First-principles data

r2SCAN+rVV10 shifted to the HSE06 gap predicts that C26H38Ge2N4 [P-1, #2] has a refractive index n for 589 nm light polarised at 50° to the c axis of 1.64, a refractive index n for 589 nm light polarised at 43° to the c axis of 1.87 and a refractive index for 589 nm light polarised at an angle of 37° to the a-axis of 2.09.

r²SCAN predicts that TiCoPdSn [F-43m] has a real part of the dielectric constant at a wavelength of 633 nm of 5.6 and an imaginary relative permittivity (2nk) at 633 nm of 16.

r2SCAN+rVV10 predicts that PbHoInBr6 [P-31c, #163] has a Vzz(Pb) of 3.43 ×10²¹ V/m², an EFG asymmetry parameter η at the Pb site of 0.00, a Vzz(In) of 0.72 ×10²¹ V/m², an EFG asymmetry parameter η at the In site of 0.00, an In NQCC (absolute value) of 13.4 MHz and a highest pure quadrupole resonance frequency of indium of 2.24 MHz.

r²SCAN predicts that Sc6Ge2BiTe3 [C2/m, #12] has a hyperbolic bandwidth of 0.00 eV and an interband ε2 averaged over 800–2500 nm of 8.1.

r2SCAN+rVV10 predicts that ordered Ga0.5Al0.5Sb [R3m, #160] has a modulus of rigidity of 33.4 GPa, an elastic modulus (E) of 83.6 GPa, a Poisson's ratio of 0.25, a volumetric mass density of 4.90 g/cc, a bulk modulus B of 56.6 GPa and an AU of 0.44.

r2SCAN+U predicts that CoMnCrO4 [P4122, #91] has an E_hull of 18 meV per atom and a volumetric mass density of 5.16 g/cc.

r²SCAN gives MnCoRuAl [F-43m] a B0 of 181 GPa.

r²SCAN gives LuCuIn [P-62m, #189] an interband imaginary permittivity ε″ at 3 eV of 13 and an interband imaginary permittivity ε″ at 5 eV of 6.0.

r²SCAN gives Sc3Se3S [I4132] a Fermi-level density of states of 0.42 per eV per atom.

r²SCAN gives YMoB3 [P21/m] a Bader partial charge averaged over Y sites of 1.53 e, a Bader partial charge averaged over Mo sites of 0.66 e and a Bader partial charge averaged over B sites of -0.73 e.

r²SCAN predicts that Ca5Ge2P [Pbam] has a reflectivity for light of wavelength 450 nm of 43 %, a reflectivity for light of wavelength 550 nm of 42 %, a reflectivity for light of wavelength 633 nm of 40 % and a reflectivity for light of wavelength 650 nm of 40 %.

r²SCAN gives RbOs2O6 β-pyrochlore a wavelength of the dip in R(λ) of 520 nm and a R at the reflectance dip of 12 %.

r²SCAN gives Ta3B2S [P63/mmc] an enthalpy of formation of -0.8 eV atom⁻¹.

r²SCAN gives ScTiGa2 [P4/mmm, #123] a Ga 4p orbital occupancy per atom of 2.4 and a band center ε_4p − EF of occupied Ga states of -2.91 eV.

r2SCAN+rVV10 predicts that C8H2O3Cl2 [C2/c] has a C 2p orbital occupancy per atom of 2.5, a C 2p-band center vs. VBM (occupied states) of -5.22 eV, a H 1s orbital occupancy per atom of 0.7, a H 1s-band center vs. VBM (occupied states) of -5.78 eV, an O 2p orbital occupancy per atom of 4.5 and an O 2p-band center vs. VBM (occupied states) of -3.89 eV.

r2SCAN+rVV10 predicts that FrLuCuS3 [Cmcm, #63] has a calculated band-gap energy (incl. SOC) of 0.00 eV.

r²SCAN predicts that Sc5MgRu6 [Immm, #71] has a Sc 3d orbital occupancy per atom of 1.8, a band center ε_3d − EF of occupied Sc states of -1.82 eV, a Ru 4d orbital occupancy per atom of 7.6 and a band center ε_4d − EF of occupied Ru states of -1.62 eV.

r²SCAN predicts that Y5CuZn4 [P4/mmm] has a wavelength of the dip in R(λ) of 400 nm and a R at the reflectance dip of 44 %.

r2SCAN+rVV10 predicts that Am2OI3 [C2/m, #12] has a mean atomic volume of 32 Å3/atom.

r²SCAN predicts that AuIn5 [C2/m, #12] has a real part of the dielectric constant at a wavelength of 633 nm of -35 and an imaginary relative permittivity (2nk) at 633 nm of 22.

r2SCAN+rVV10 gives BaZrZnAs3 [P21/m, #11] a Zr NQCC (absolute value) of 16.1 MHz, a highest pure quadrupole resonance frequency of zirconium of 4.66 MHz, a Vzz(Zn) of 1.96 ×10²¹ V/m², an EFG asymmetry parameter η at the Zn site of 0.50, a Zn NQCC (absolute value) of 5.78 MHz and a highest pure quadrupole resonance frequency of zinc of 1.66 MHz.

r2SCAN+rVV10 gives Sc2SnSe4 [Fd-3m, #227] a mean atomic volume of 27 Å3/atom.

r²SCAN gives NaScF4 (sodium scandium tetrafluoride) [P31, #144] a stiffness coefficient c11 of 114 GPa, a stiffness coefficient c12 of 45.4 GPa, a stiffness coefficient c13 of 41.3 GPa, a stiffness coefficient c33 of 107 GPa, a stiffness coefficient c44 of 34.5 GPa and a stiffness coefficient c14 of 2.0 GPa.

r²SCAN predicts that La2ScPd3Sn4 [P-4m2] has a La 5d contribution to N(EF) in states per eV per La atom of 0.42, a La 4f contribution to N(EF) in states per eV per La atom of 0.075, a Sc 3d contribution to N(EF) in states per eV per Sc atom of 0.64, a Pd 4d contribution to N(EF) in states per eV per Pd atom of 0.22, a Sn 5s contribution to N(EF) in states per eV per Sn atom of 0.041 and a Sn 5p contribution to N(EF) in states per eV per Sn atom of 0.34.

r²SCAN predicts that Na3NpV2Se6 [C2/m, #12] has an average volume of sodium atoms by Bader partitioning of 9.5 Å^3, an average volume of neptunium atoms by Bader partitioning of 20.1 Å^3, an average volume of vanadium atoms by Bader partitioning of 11.6 Å^3 and an average volume of selenium atoms by Bader partitioning of 33.6 Å^3.

r²SCAN predicts that Sr2GaSi2 [C2/m, #12] has a Sr 4d contribution to N(EF) in states per eV per Sr atom of 0.36, a Ga 4s contribution to N(EF) in states per eV per Ga atom of 0.075, a Ga 4p contribution to N(EF) in states per eV per Ga atom of 0.27 and a Si 3p contribution to N(EF) in states per eV per Si atom of 0.26.

r²SCAN gives ZrIr3Al2 [P4/mmm, #123] an interband ε2 averaged over 800–2500 nm of 10.

r²SCAN gives KPdSn [C2/m, #12] an unscreened intraband plasma energy of 2.99 eV, a lowest bare plasma energy over all polarisations of 0.32 eV, a position of the lowest plasmon resonance of 8.39 eV, an onset of interband transitions of 0.31 eV, a plasmonic figure of merit −ε′/ε″ at 633 nm of 0.20 and a solar-weighted absorptance of an optically thick sample of 51 %.

r²SCAN predicts that ordered W0.2Mo0.8Rh [P4/mmm, #123] has a modulus of rigidity of 159 GPa, an elastic modulus (E) of 405 GPa, a Poisson's ratio of 0.27, a volumetric mass density of 12.4 g/cc, a bulk modulus B of 295 GPa and an AU of 0.90.

r²SCAN predicts that CrPd8Au2 [C2/m, #12] has a net spin moment of 0.2 Bohr magnetons per atom.

r2SCAN+rVV10 predicts that Cs2LiInP2 [Ibam, #72] has an E(VB) − E(VB−1) of 0.10 eV.

r²SCAN gives La2Ag4Zn3In [P-4m2] a ρλ along the worst axis of 17.8 ×10⁻¹⁶ Ω m².